DFT results

We ran r2SCAN+D3(BJ) on Rh₂O₃ (space group R3̄c, no. 167) and found that its ΔEf is -0.89 eV atom⁻¹. As measured, Rh2O3 (phase not stated) has a formation enthalpy of -91.5 kcal/mol (298 K).

We ran LDA on MoRu (space group P6̄m2, no. 187) (remark: doubtful: it includes the strain energy of another functional's geometry) and found that its ΔEf is 0.10 eV atom⁻¹.

When a 2D sheet of orthorhombic PdS₂ (space group Pbca, no. 61) (1-layer) is calculated with rev-vdW-DF2, the ΔEf is -0.25 eV atom⁻¹.

We ran PBE+D3(BJ) on PtPdS₄ (space group P2/m, no. 10) and found that its ΔEf is -0.38 eV atom⁻¹.

When LuGaB₄ (space group Cmmm, no. 65) is calculated with vdW-DF-C09 (remark: doubtful: it includes the strain energy of another functional's geometry), the ΔEf is -0.36 eV atom⁻¹.

We ran LDA on NaHS (space group P21/m) and found that its ΔEf is -0.80 eV atom⁻¹. Experimentally, NaHS (R-3m) has a formation enthalpy of -238.9 kJ/mol (298.15 K).

We ran GGA-PBE on Al4As3P (space group P-43m) and found that its ΔEf is -0.52 eV atom⁻¹.

We ran PBE+D3(BJ) on CuSnO₂ (space group P4mm, no. 99) and found that its ΔEf is -0.78 eV atom⁻¹.

When a 2D sheet of CrCo₃S₄Br₄ is calculated with r²SCAN (remark: doubtful: it includes the strain energy of another functional's geometry), the ΔEf is -0.68 eV atom⁻¹.

We ran PET-OMat-S (machine-learned potential) on a sheet of Ge3Sb6SeS2Te9 and found that its ΔEf is -0.13 eV atom⁻¹.

We ran SevenNet-l3i5+D3(BJ) (machine-learned potential) on YAlO₃ (space group Imma, no. 74) and found that its ΔEf is -3.40 eV atom⁻¹. Experiment gives YAlO3 (perovskite, Pnma) a formation enthalpy of -1813.4 kJ/mol (298 K).

We ran GGA-PBE on CaIn (space group I4/mmm, no. 139) (remark: doubtful: it includes the strain energy of another functional's geometry) and found that its ΔEf is -0.47 eV atom⁻¹.

When VGe₂As (space group R3m, no. 160) is calculated with LDA (remark: doubtful: it includes the strain energy of another functional's geometry), the ΔEf is 0.10 eV atom⁻¹.

When SnBiSbTe₄ (space group R3m, no. 160) is calculated with LDA, the ΔEf is -0.20 eV atom⁻¹.

We ran rSCAN on BaSrTiMnO₆ (space group Pmmm, no. 47) (remark: doubtful: it includes the strain energy of another functional's geometry) and found that its ΔEf is -2.99 eV atom⁻¹.

We ran GGA-PBE on ordered NbAs₀.₅P₀.₅ (space group Imm2, no. 44) (remark: doubtful: it includes the strain energy of another functional's geometry) and found that its ΔEf is -0.86 eV atom⁻¹.

We ran GGA-PBE on VFeB₂ (space group Amm2, no. 38) and found that its ΔEf is -0.58 eV atom⁻¹.

When In₃Sn (space group Cmmm, no. 65) is calculated with revPBE+D3 (remark: doubtful: it includes the strain energy of another functional's geometry), the ΔEf is 0.01 eV atom⁻¹.

When LuNi₂B₂C (space group I4/mmm, no. 139) is calculated with WC (remark: doubtful: it includes the strain energy of another functional's geometry), the ΔEf is -0.53 eV atom⁻¹.

When α-cristobalite SiO₂ is calculated with PBE+D3(BJ) (remark: doubtful: it includes the strain energy of another functional's geometry), the ΔEf is -2.70 eV atom⁻¹. Experiment gives it a formation enthalpy of -216.9 kcal/mol (α-cristobalite, 298 K).

When rutile TiO2 (space group P42/mnm) is calculated with GGA-PBE (remark: doubtful: it includes the strain energy of another functional's geometry), the ΔEf is -3.03 eV atom⁻¹. Measurements on TiO2 (P42/mnm) find a formation enthalpy of -912 kJ/mol (rutile, 298 K).

We ran r²SCAN on Cs₅AgSe₂S (space group Cm, no. 8) (remark: doubtful: it includes the strain energy of another functional's geometry) and found that its ΔEf is -1.02 eV atom⁻¹.

When ordered Zn₀.₅Hg₀.₅S₀.₅Se₀.₅ (space group P3m1, no. 156) is calculated with GGA-PBE, the ΔEf is -0.46 eV atom⁻¹.

When ordered Zn₀.₂₅Cd₀.₇₅S₀.₅Se₀.₅ (space group Pm, no. 6) is calculated with GGA-PBE, the ΔEf is -0.62 eV atom⁻¹.

When Mn₂FeNi (space group P4mm, no. 99) is calculated with LDA (remark: doubtful: it includes the strain energy of another functional's geometry), the ΔEf is 0.00 eV atom⁻¹.

When Sn₃GeHfSiN₈ (space group Pm, no. 6) is calculated with PET-OMat-S (machine-learned potential), the ΔEf is -0.28 eV atom⁻¹.

We ran MACE-MPA-0+D3(BJ) (machine-learned potential) on In₂GaSb₂As (space group Cm, no. 8) and found that its ΔEf is -0.11 eV atom⁻¹.

When LaYTaNbO8 (space group C2) is calculated with GGA-PBE, the ΔEf is -3.21 eV atom⁻¹.

When PtPdSi₂ (space group Pmc2₁, no. 26) is calculated with GGA-PBE, the ΔEf is -0.60 eV atom⁻¹.

We ran MACE-MPA-0 (machine-learned potential) on TaNbO₅ (space group P1̄, no. 2) and found that its ΔEf is -2.87 eV atom⁻¹.

When K₂AuSb (space group Cmcm, no. 63) is calculated with GGA-PBEsol (remark: doubtful: it includes the strain energy of another functional's geometry), the ΔEf is -0.46 eV atom⁻¹.

When Sn₂Ge₃CSi₄ (space group Cm, no. 8) is calculated with r²SCAN, the ΔEf is 0.29 eV atom⁻¹.